Computed values

GFN1-xTB (tight binding) gives Ga4AlInN6 (R3) (biaxial ε∥ = -1%, (11-20) plane) a volume of 13.3 Å³/atom. LDA predicts that Co2Pt (Cmcm) (uniaxially strained by -1.2% along [100]) has a volume of 11.7 Å³/atom. GGA-PBEsol predicts that ScBr2I (P63/mmc) has a volume of 30.8 Å³/atom. GGA-PBEsol predicts that Y7Ir2Te2 (Imm2) (biaxial ε∥ = +1%, (010) plane) has a volume of 26.1 Å³/atom. CHGNet 0.3.0 (machine-learned potential) gives W2Mo (Cmcm) (biaxial ε∥ = +1.6%, (001) plane) a volume of 16.3 Å³/atom. GGA-PBEsol predicts that Pb2SnHgS4 (P2/m) has a volume of 23.8 Å³/atom. r²SCAN predicts that NbPtCo2 (Amm2) (remark: doubtful) has a volume of 13.5 Å³/atom. GGA-PBEsol predicts that NbVO5 (Cc) (uniaxially strained by +3% along [010]) has a volume of 11.3 Å³/atom. r²SCAN predicts that Mn3Co2PtCu2 (Fmm2) (remark: doubtful: it relaxed to a cell whose proportions differ from the given one's by over 8%) has a volume of 13.1 Å³/atom. GGA-PBEsol predicts that TlCrF6 (R-3) has a volume of 13.4 Å³/atom. GGA-PBEsol predicts that Ta5Ag3 (C2/m) (biaxial ε∥ = -0.8%, (010) plane) has a volume of 17.1 Å³/atom. GGA-PBEsol gives TaMnRh6 (P4/mmm) a volume of 13.9 Å³/atom.